Pb2TeSe [R-3m] by DFT (LDA) => electronic dielectric constant 29.15, minimum optical phonon frequency at q = 0 49 cm⁻¹, highest phonon frequency at Γ with the non-analytical term correction 133 cm⁻¹, mean Born effective charge Z* of lead 5.50 e, highest principal index of refraction 5.42